{"compound": "InGa3N3As", "space_group": "Cm", "method": "GGA-PBEsol", "density of states within about 0.2 eV of the Fermi level [states/eV per atom]": 0.076, "shear modulus (Hill average) [GPa]": 51.06, "Young's modulus (Hill average) [GPa]": 134.3, "Poisson's ratio (Hill average)": 0.315, "Vickers hardness (empirical estimate) [GPa]": 7.709, "longitudinal speed of sound in a polycrystal [km/s]": 5.549}
{"compound": "TiF", "space_group": "No. 166", "method": "r²SCAN", "remark": "doubtful: the average over energy may be far from the value at the Fermi level itself, and can even change the other way", "density of states within about 0.2 eV of the Fermi level [states/eV per atom]": 0.326, "mean Fermi velocity [10⁵ m/s]": 1.579}
{"compound": "ZrHfGeN", "space_group": "No. 187", "method": "r²SCAN", "density of states within about 0.2 eV of the Fermi level [states/eV per atom]": 0.360}
{"compound": "Nb2Ta3MoC3", "space_group": "No. 156", "method": "r²SCAN", "remark": "doubtful", "density of states within about 0.2 eV of the Fermi level [states/eV per atom]": 0.324}
{"compound": "CoB", "space_group": "No. 62", "system": "biaxially strained by +1.6% in the (001) plane", "method": "GGA-PBEsol", "density of states within about 0.2 eV of the Fermi level [states/eV per atom]": 0.223, "energy relative to the unstrained cell [meV/atom]": 6.291, "mean in-plane stress, positive in tension [GPa]": 8.032}
{"compound": "Sn4CuCo", "space_group": "No. 123", "method": "GGA-PBEsol", "density of states within about 0.2 eV of the Fermi level [states/eV per atom]": 0.432}
{"compound": "PdNiGe", "space_group": "P4/nmm", "method": "GGA-PBEsol", "density of states within about 0.2 eV of the Fermi level [states/eV per atom]": 0.167, "Drude plasma energy (mean over directions) [eV]": 3.353, "Drude plasma energy (in the basal plane) [eV]": 3.404, "Drude plasma energy (along c) [eV]": 3.251, "resistivity times mean free path, ρλ (mean over directions) [10⁻¹⁶ Ω m²]": 27.46, "resistivity times mean free path, ρλ (in the basal plane) [10⁻¹⁶ Ω m²]": 25.80}
{"compound": "ZnAgAu2", "space_group": "No. 123", "system": "3 GPa", "method": "HSE", "density of states within about 0.2 eV of the Fermi level [states/eV per atom]": 0.240, "mean Fermi velocity [10⁵ m/s]": 12.12}